When Ni3S2 (R32) is calculated with r2SCAN meta-GGA, the lowest optical phonon at the zone centre (negative if imaginary) is 192.9 cm⁻¹.
When Rb2BaPtO4 (I-4m2) is calculated with DFT (PBEsol), the lowest optical phonon at the zone centre (negative if imaginary) is 44.73 cm⁻¹.
We ran DFT (PBEsol) on kesterite Cu2ZnGeTe4 and found that its lowest optical phonon at the zone centre (negative if imaginary) is 53.06 cm⁻¹.
When Ga6P2AsSb3 (P3m1) is calculated with PET-OMat-S (machine-learned potential), the lowest optical phonon at the zone centre (negative if imaginary) is 31.76 cm⁻¹, the mean lattice thermal conductivity at 300 K is 10.97 W/(m K), the lattice thermal conductivity across the c axis at 300 K is 12.44 W/(m K), the lattice thermal conductivity along the c axis at 300 K is 8.024 W/(m K) and the mean lattice thermal conductivity at 300 K with a single isotope of each element is 11.14 W/(m K).